With anisotropic Eliashberg theory in r²SCAN, we obtain for HoScOs (Pnma, no. 62) an anisotropic Migdal–Eliashberg critical temperature T_c calculated with r²SCAN of 0.0 K.
With anisotropic Eliashberg theory in r²SCAN, we obtain for LiSc2O3 (Cmmm, no. 65) an anisotropic Migdal–Eliashberg critical temperature T_c calculated with r²SCAN of 3.8 K.
With anisotropic Eliashberg theory in r²SCAN, we obtain for MgCu4In (F-43m, no. 216) an anisotropic Migdal–Eliashberg critical temperature T_c calculated with r²SCAN of 0.1 K.
With anisotropic Eliashberg theory in r²SCAN, we obtain for RbAg2In9 (I41/amd, no. 141) an anisotropic Migdal–Eliashberg critical temperature T_c calculated with r²SCAN of 4.3 K.